Task: estimate the DD-PBE0 on HSE06 geometries result for La replacing Hf neighboring a missing O atom in o-hafnium oxide (space group Pca21) (charge 0, spin 1/2, on the O site with 3 Hf at a mean 2.10 Å, about C1 symmetry, nucleus: La with 7 O at 2.30 to 2.82 Å, part of the defect, 3.68 Å from the atom with the most spin) (remark: hardly checked against measurements for such a metal; the electron may be partly the host's own; the isotropic part lacks core polarization).
Answer: isotropic HFCC for lanthanum-139 400 MHz and anisotropic ¹³⁹La hyperfine coupling constant b (A∥ = a + 2b) 45.7 MHz

Q: What does r2SCAN on HSE06 geometries give for Y on La's site next to Y on La's site in hexagonal La2O3 (space group P-3m1) (charge +1, spin 1/2, about Cs symmetry, nucleus: La with 7 O at 2.35 to 2.74 Å, 4.76 Å from the atom with the most spin) (remark: the isotropic part lacks core polarization)?
A: The isotropic HFCC for lanthanum-139 is 8.51 MHz and the anisotropic ¹³⁹La hyperfine coupling constant b (A∥ = a + 2b) is 5.48 MHz.

Q: What does hybrid DFT (HSE06) give for La replacing Hf in tetragonal hafnium silicate (space group I41/amd) (charge 0, spin 1/2, about C1 symmetry, nucleus: La with 8 O at 2.30 to 2.48 Å, part of the defect, 4.85 Å from the atom with the most spin) (remark: the defect's images may have set the spin's place; the isotropic part lacks core polarization)?
A: The isotropic HFCC for lanthanum-139 is 12.2 MHz and the anisotropic ¹³⁹La hyperfine coupling constant b (A∥ = a + 2b) is 8.00 MHz.

Task: estimate the hybrid DFT (HSE06) result for La on Zr's site next to Si on Zr's site in monoclinic ZrO2 (space group P21/c) (charge 0, spin 1/2, about C1 symmetry, nucleus: La with 8 O at 2.22 to 2.94 Å, part of the defect, 4.59 Å from the atom with the most spin) (remark: a lower, rearranged state exists; the isotropic part lacks core polarization).
Answer: isotropic HFCC for lanthanum-139 20.9 MHz and anisotropic ¹³⁹La hyperfine coupling constant b (A∥ = a + 2b) 9.17 MHz

Task: estimate the r2SCAN on HSE06 geometries result for La replacing Al neighboring La replacing Al in sapphire (alumina) (charge -1, spin 1/2, about C1 symmetry, nucleus: La with 10 O at 2.18 to 3.04 Å, part of the defect and with the most spin) (remark: hardly checked against measurements for such a metal; the orbital term is left out, and may be large; the isotropic part lacks core polarization).
Answer: isotropic HFCC for lanthanum-139 229 MHz and anisotropic ¹³⁹La hyperfine coupling constant b (A∥ = a + 2b) 7.83 MHz